* Hg2Cd3Se4Te (Imm2), ε_biax = +1% in the (100) plane: HSE12 computed lowest direct bandgap 0.854 eV
* Ga6NPAs4 (Pm): GFN1-xTB (tight binding) cell volume per atom 21.6 Å3/atom